At the PBEsol+SOC + Landauer transport level, H at the grain boundary of a Σ13 (510)[001] symmetric tilt bicrystal of bcc W (interstitial, 3.91 solute atoms/nm²) (remark: the same calculation in r2SCAN missed its lab check on pure metals' clean boundaries; may not be converged) shows an additional specific resistance due to the solute of -0.073 fΩ m², a specific resistance of 0.870 fΩ m², a mean probability of electron backscattering at the interface of 41.4 % and a Landauer conductance per unit area of 0.4760 ×10¹⁵ S/m².

According to HSE06 (relaxed in HSE06), the O-site F dopant in a-InGaZnO4 (at the oxygen site bound to gallium at 1.83 and 1.85 Å and to zinc at 1.96 Å before defect formation) (remark: a learned potential made the glass; not checked against measurements; one site in one model; includes a lasting rearrangement of the glass) has a Fermi level, counted upwards from the conduction band minimum, at which the ion takes two electrons and parts into a neutral O vacancy and a distant ion (charge +1) of 0.28 eV.

At the r²SCAN+rVV10 level, the ligand transfer F* + AlCl(CH3)2 → CH3* + AlFCl(CH3), which hands CH3 to a top Al atom (originally bonded to 5 F) on α-AlF3(11-20) (1.39 nm² cell) (remark: not checked against measurements) shows an E_ads of the reactant prior to reaction (more negative = stronger binding) of -2.40 eV, an energy of reaction between the separated reactants and the separated products of -0.14 eV, an E(adsorbed products) − E(separated reactants) of -2.60 eV and a product desorption energy of 2.47 eV.

At the r²SCAN-D4/SMD//B3LYP-D4 level, the aqueous-phase oxidation of the germanium–silicon bond in Ge(SiH3)3-SiH3 (a model cluster for SiGe) using H2O2 as the oxidant along with NH3 (1 mol dm⁻³ preassociated etchant, 3 further water molecules treated explicitly, oxidation in more than one elementary step) (remark: this method missed its lab check) shows a relative Gibbs energy of the post-reaction complex (25 °C, separated reactants as zero) of -371.1 kJ mol⁻¹.

At the harmonic transition-state theory on rev-vdW-DF2 level, MeCp–SiCl bond cleavage in adsorbed cyclo[C(CH3)(SiCl)CHCHCHCH] on Si-terminated PtSi(011) (both fragments adsorbed, axes b < a < c) (remark: this method missed its lab check on barriers; the surface itself rearranges) shows a log10 of the forward rate constant in s⁻¹ at 200 °C of 8.0, a log10 of the forward rate constant in s⁻¹ at 300 °C of 9.0 and a log10 of the forward rate constant in s⁻¹ at 400 °C of 9.7.

According to r²SCAN on HSE06 geometries, B on C's site next to Sc on Si's site in 4H-SiC (P63mc) (4H polytype, charge -1, spin 1/2, on the hexagonal site of C and the quasi-cubic site of Si, about Cs symmetry, nucleus: Si with 4 C at 1.86 to 1.89 Å, 4.52 Å from the atom with the most spin, mean of 2 alike) has an atomic spin population (Voronoi partitioning) of 0.012 electrons.

According to DFT-r2SCAN, the Ni_i defect in trigonal yttrium oxyfluoride (remark: a lower state may be missing) has a local magnetic moment on the Ni atom in charge state +3, within its PAW sphere of 0.82 μ_B, a local magnetic moment on the Ni atom in charge state +2, within its PAW sphere of 1.50 μ_B and a local magnetic moment on the Ni atom in charge state +1, within its PAW sphere of 0.90 μ_B.

According to DFT-HSE06, the Si_Al–Ga_Al pair in θ-alumina (charge 0, spin 1/2, on the Al site with 4 O at a mean 1.77 Å and the Al site with 4 O at a mean 1.77 Å, about C1 symmetry, nucleus: O with 1 Si at 1.66 Å, 1 Al at 1.80 Å and 1 Ga at 1.95 Å, 1.66 Å from the atom with the most spin) (remark: this charge is never the stable one) has an isotropic part of the ¹⁷O hyperfine tensor of -210 MHz, an anisotropic ¹⁷O hyperfine coupling constant b (A∥ = a + 2b) of -20.6 MHz, a ¹⁷O NQCC of 4.24 MHz, a η_EFG of 0.55, an atomic spin population (Voronoi partitioning) of 0.134 electrons and a net s-electron spin within the atom's projector augmented-wave sphere of 0.022 electrons.

According to HSE06 on r²SCAN geometries, an O atom (bonded to 1 Ga and 3 Zn at 1.94 to 2.05 Å) in amorphous In-Ga-Zn oxide (In:Ga:Zn = 2:1:3) (defect-free, quenched sample 5) (remark: such values missed their lab check; a learned potential made the glass) has a C_Q(¹⁷O) of -2.32 MHz.

According to HISS, the As_Ge defect in rutile germanium dioxide (P42/mnm) (N↑ − N↓ equivalent to 1 μB at q = 0 and 0 μB at q = -1) (remark: one charge is never the lowest (negative U); such barriers missed their lab check, and real ones can be far lower) has a classical electron-capture energy barrier from the crossing of the configuration-coordinate curves, initial charge 0 of 0.02 eV, an Eb (Marcus), electron capture, q = 0 of 0.02 eV, a classical barrier to hole trapping by the defect in charge state -1, from configuration-coordinate curves of 1.77 eV and a hole capture barrier from Marcus theory (initial charge state -1) of 1.42 eV.

At the DFT-r2SCAN level, an O atom (bonded to 1 In and 2 Ga; 3.65 Å from the defect) at an O vacancy (charge +2; the missing O was bonded to 2 In and 1 Ga; nearest metals Ga at 2.0 Å, In at 2.1 Å, In at 2.5 Å, In at 3.0 Å and In at 3.2 Å) in amorphous indium gallium oxide with an atomic In:Ga ratio of 1:2 (remark: not checked against measurements; a learned potential made the glass; without the cell's charged background, about 0.2 eV higher per unit of positive charge; with the core hole its sign may differ) shows an initial-state O 1s core-level binding energy shift relative to the O average in the defect-free film of -0.13 eV and an O 1s binding energy shift without final-state effects, relative to the same atom in the absence of the defect of 0.12 eV.

At the PBEsol + a Boltzmann size-effect model level, Ta3B4 (Immm) (grain-boundary-free, perfectly rough surfaces (p = 0), orientationally averaged) (remark: not checked against measurements; its bulk resistivity comes from a calculation that missed its lab check) shows a 295 K resistivity of a square nanowire, 5 nm × 5 nm cross-section of 29.5 μΩ-cm, a 295 K resistivity of a square nanowire, 10 nm × 10 nm cross-section of 19.2 μΩ-cm, a 295 K resistivity of a square nanowire, 20 nm × 20 nm cross-section of 13.9 μΩ-cm and a 295 K resistivity of a square nanowire, 50 nm × 50 nm cross-section of 10.8 μΩ-cm.

According to DFT-PBEsol, the Co_i defect in rhombohedral lanthanum aluminate (R-3c) (lowest-energy state along the hop path) (remark: rough, as the host's stress is far from linear; a rival form or path lies close; the supercell may bias an open shell's anisotropy; depends on the cell's size; not checked against measurements) has a minimum principal component of the elastic dipole tensor for q = 0 (positive = expansive) of 8.5 eV, an intermediate eigenvalue of the elastic dipole tensor in charge state 0 (positive for lattice expansion) of 15.2 eV and a largest principal value of the elastic dipole tensor in charge state 0 (positive for lattice expansion) of 21.2 eV.

At the r²SCAN+rVV10//rev-vdW-DF2 level, the reaction 2 MoOCl4(g) + Si2H6(g) → MoSi2(s) + MoO2Cl2(g) + 3 Cl2(g) + 3 H2(g) (remark: this method missed its lab check, putting depositions too far uphill) shows a ΔE_elec of reaction of 4.86 eV, a Gibbs free energy of reaction at 200 °C and 1 bar partial pressure of each gas of 2.54 eV, a Gibbs free energy of reaction at 300 °C and 1 bar partial pressure of each gas of 2.10 eV and a Gibbs free energy of reaction at 400 °C and 1 bar partial pressure of each gas of 1.66 eV.

At the rev-vdW-DF2 level, N2H4 adsorbed on Rh(111) precovered with 1.3 (Cp) per nm² (1.57 nm² cell) (remark: this method missed its lab check on clean surfaces; the clean surface's cell may differ in width) shows a change in E_ads with respect to the pristine surface (positive = less strongly bound) of 0.27 eV.

According to optB88-vdW//rev-vdW-DF2, the reaction Al(CH3CH(CH2)CH3)Cl* → Al(CH3CH(CH2)CH3)* + Cl* on Al/Ru-terminated RuAl(110) (remark: the same calculation in rev-vdW-DF2 missed its lab check) has an activation barrier relative to the adsorbed reactant of 0.24 eV.

According to DFT-r2SCAN, C on O's site next to interstitial H in HfO2 (Pca21) (charge +3, at a 3-fold site of O, C1 symmetry, local vibrational mode: the highest of 5, mainly a stretch of C-H) has a mode kinetic energy fraction on the defect H of 0.93 and a mode kinetic energy fraction on the defect C of 0.07.

According to DFT-HSE06, the Si_P defect in ordered In0.5Al0.5P (P-4m2) (remark: not checked against measurements) has an emission FWHM at room temperature for electron capture in charge state 0 of 0.31 eV.

According to transition-state theory on PBEsol with r²SCAN+rVV10's prefactor, an Al adatom on Mg(0001) (remark: the same calculation in r2SCAN+rVV10 missed its lab check on barriers; the prefactor is assumed, and may be tenfold off) has an exchange frequency per pathway with a surface atom at 25 °C of 11000 s⁻¹, an exchange frequency per pathway with a surface atom at 100 °C of 530000 s⁻¹, an exchange frequency per pathway with a surface atom at 250 °C of 4.3e+07 s⁻¹ and an exchange frequency per pathway with a surface atom at 400 °C of 4.9e+08 s⁻¹.

According to HSE06 on r²SCAN geometries, the 6 Zn atoms in non-crystalline In–Ga–Zn oxide with [In]:[Ga]:[Zn] = 10:1:1 (sample 7, generated by quenching, no defect introduced) (remark: such values missed their lab check; a learned potential made the glass) has an average magnitude of the ⁶⁷Zn quadrupole coupling constant C_Q over all Zn atoms of 27.8 MHz.

At the r²SCAN on r²SCAN+rVV10 geometries level, a surface N atom (bonded to 2 Si, and to Hf of the adsorbate; 0.2 Å below the adsorbate-free surface's top heavy atom; one of 3 alike) beside intact adsorbed HfCp(NMe2)3 on pristine (0001) facet of β-phase Si3N4 (coverage 0.67 × 10¹⁴ cm⁻²) (remark: the surface is metastable, as it has a lower form; partly dissociated, with a bond stretched by over 18%; at best metastable, as a reacted form is lower) shows an atoms-in-molecules (AIM) charge on N in the ground state of -2.16 e, a Bader charge on core-ionised N, counting the hole's positive charge of -1.64 e and a spread of the N 1s initial-state shifts across like atoms (highest minus lowest) of 0.43 eV.

According to DFT-r2SCAN, Mn substituting for Mo at the coincidence interface of tetragonal MoSi2(110) with Ta-terminated WC-type TaN(0001) (one solute atom per 0.71 nm², matched at 4:9 surface cells, rotated by 0.1°, TaN strained by 2.8% and 2.5%) (remark: not checked against measurements; an idealized interface, with no sites tried inside the TaN) has an energy change on moving the solute from a substitutional site in bulk MoSi2 to the most stable segregation site of -0.98 eV.

According to BEEF-vdW + harmonic transition-state theory on rescaled rev-vdW-DF2 geometries and vibrations, the outward O diffusion step at the RhAl(110) surface terminated by Al and Rh (O coverage 1.3 nm⁻², lowest-energy subsurface site (depth ≤ 2.15 Å) → lowest-energy adsorption site) (remark: not checked against measurements) has a log₁₀ rate constant (s⁻¹) at 200 °C of 11.4, a log₁₀ rate constant (s⁻¹) at 300 °C of 11.6 and a log₁₀ rate constant (s⁻¹) at 400 °C of 11.7.

At the RPBE on rescaled rev-vdW-DF2 geometries level, inward diffusion of Cl at the Si-terminated NbSi2(10-12) surface (1.0 Cl atoms/nm², from its most stable site on the surface to that up to 2.15 Å deep) (remark: not checked against measurements; a host atom moved far off its site; a lower route may have been missed) shows an overall activation barrier Ea (not ZPE-corrected) of 6.78 eV.